## O at the asymmetric 33.6° grain boundary (-2 -13 5)/(-3 -3 2) (Σ33) in bcc Mo, lowest-energy configuration from the search, coverage 5.73 nm⁻²
r²SCAN results
remark: not checked against measurements; a lower structure may exist
mean E$_{seg}$ per solute from the lowest-energy site in bulk Mo, negative if bound: -2.78 eV